Computed values

gaseous CoCp(PF3)⁺ (quartet, cation of: (cyclopentadienyl)(trifluorophosphine)cobalt) was studied in ωB97M-V//ωB97X-D3(BJ) (remark: the doublet is spin-contaminated, so the true gap may differ much; a ground state's spin is unsure), where its ΔEel(quartet → doublet) equals 0.19 eV. gaseous MnCp(C2Me2)(CO)⁻ (quartet, anion of: (2-butyne)(carbonyl)(cyclopentadienyl)manganese) was studied in B2GP-PLYP-D3(BJ)//ωB97X-D3(BJ) (remark: a ground state's spin is unsure), where its ΔEel(quartet → doublet) equals -0.37 eV. gaseous Cr(CO)4(PH3)⁺ (quartet, cation of: tetracarbonyl(phosphine)chromium) was studied in r²SCAN-D4//ωB97X-D3(BJ) (remark: a ground state's spin is unsure), where its ΔEel(quartet → doublet) equals -0.10 eV.